{"formula": "InAuZrTe3", "case": "(010) film, about 8 Å thick (on the ordered crystal's own axes)", "xc": "r2SCAN", "near-Fermi-level density of states (DOS, window half-width ≈ 0.2 eV) [states/eV per atom]": 0.117}
{"formula": "Rb₂NaMnO₄", "sg": "P2₁/m", "xc": "r²SCAN+rVV10", "maximum local spin moment [μ_B]": 1.544}
{"formula": "Al₄Si₄TeSe₃", "sg": "Pm", "xc": "r²SCAN+rVV10", "formation energy per atom [eV atom⁻¹]": -0.5}
{"formula": "K2MgZrSe4", "sg": "P2/m", "xc": "PBEsol", "formation energy per atom [eV atom⁻¹]": -1.3}
{"formula": "Rh₇Pt₅", "sg": "C2/m", "case": "rhodium-site gold (next to 5 Pt and 7 Rh), 1-in-21 replacement", "xc": "PBEsol", "near-Fermi-level density of states (DOS, window half-width ≈ 0.4 eV) [states/eV per atom]": 1.545}
{"formula": "PtAl₄Ge", "sg": "P4/mmm", "case": "(101) surface plane, 3.4-Å-thick slab", "xc": "HSE06", "work function Φ [eV]": 4.1}
{"formula": "FeCo₂Pt", "case": "(100) thin film, ~7 Å thick, outermost Fe replaced by Mn", "xc": "HISS", "calculated band gap [eV]": 0.0}
{"formula": "TiNbAlN", "sg": "P6̄m2", "case": "(112̄0) surface plane, 6.0-Å-thick slab", "xc": "PBEsol", "surface formation energy [J/m^2]": 2.4}
{"formula": "Ba₄Zn₂Bi₃Sb", "sg": "Cm", "xc": "HSE06", "formation energy per atom [eV atom⁻¹]": -0.9}
{"formula": "Ge3SeTe2", "sg": "P3m1", "case": "(11-20) surface, 4.1 Å film", "xc": "LDA", "calculated min. direct gap [eV]": 0.958}
{"formula": "Fe₂Pt₂PdNi", "sg": "Cm", "xc": "PBEsol", "min. internuclear distance [Å]": 2.601}
{"formula": "In3GaAs4", "sg": "R3m", "case": "neutral H interstitial, 48-atom cell, from the pure elements", "xc": "LDA", "remark": "doubtful: it includes the strain energy of another functional's geometry", "formation enthalpy [eV]": 0.7}
{"formula": "RbNiBr3", "sg": "P63/mmc", "case": "(11-20) surface, 10.9 Å film", "xc": "r2SCAN", "remark": "not the ground state", "maximum local spin moment [μ_B]": 1.550}
{"formula": "rock-salt titanium(IV) carbide", "sg": "Fm3̄m", "case": "titanium-site rhodium, 1-in-16 replacement", "xc": "PBEsol", "substitutional energy [eV]": 3.7}
{"formula": "Hf₂IrSi₂", "sg": "Immm", "case": "(100) surface plane, 5.6-Å-thick slab", "xc": "HSE06", "remark": "doubtful: it includes the strain energy of another functional's geometry", "surface formation energy [J/m^2]": 2.6}
{"formula": "TaCo₂B₄", "sg": "Immm", "case": "(100) surface plane, 7.6-Å-thick slab", "xc": "PBEsol", "surface formation energy [J/m^2]": 3.5}
{"formula": "MoIr₃Al₂", "sg": "P4/mmm", "case": "(101) surface plane, 13.8-Å-thick slab", "xc": "r2SCAN", "near-Fermi-level density of states (DOS, window half-width ≈ 0.2 eV) [states/eV per atom]": 0.358}
{"formula": "ScZrRh₂", "sg": "P4/mmm", "case": "scandium-site tungsten, 1-in-8 replacement", "xc": "r2SCAN", "near-Fermi-level density of states (DOS, window half-width ≈ 0.4 eV) [states/eV per atom]": 0.629}
{"formula": "BaIr", "sg": "P6₃/mmc", "xc": "HSEsol", "remark": "doubtful", "near-Fermi-level density of states (DOS, window half-width ≈ 0.4 eV) [states/eV per atom]": 0.403}
{"formula": "In₄AlAsSb₄", "sg": "Imm2", "case": "(100) surface plane, 9.0-Å-thick slab", "xc": "SevenNet-0+D3(BJ) (machine-learned potential)", "surface formation energy [J/m^2]": 0.5}
{"formula": "Fe₃Co₅", "sg": "I4/mmm", "xc": "WC", "net magnetic moment μ [μB/atom]": 1.8}
{"formula": "ZrNi₂Sn", "sg": "P6₃/mmc", "case": "(101̄0) surface plane, 11.0-Å-thick slab", "xc": "HSEsol", "near-Fermi-level density of states (DOS, window half-width ≈ 0.2 eV) [states/eV per atom]": 0.502}
{"formula": "Cs₃RbNa₂As₂", "sg": "P3m1", "case": "(112̄0) surface plane, 5.4-Å-thick slab", "xc": "r2SCAN", "surface formation energy [J/m^2]": 0.2}
{"formula": "MnFe2Co8Ni", "sg": "Cmm2", "case": "(010) surface, 15.7 Å film", "xc": "HSE06", "calculated band gap [eV]": 0.0}